Calculated properties

Within r2SCAN, YCuZn$_3$ (space group No. 63) is found to have a field gradient Vzz (Y) of 4.86 ×10²¹ V/m², a field gradient's asymmetry (Y) of 0.02, a field gradient Vzz (Cu) of -1.12 ×10²¹ V/m², a field gradient's asymmetry (Cu) of 0.56, a quadrupole coupling size (Cu) of 5.98 MHz and a highest NQR line (Cu) of 3.14 MHz.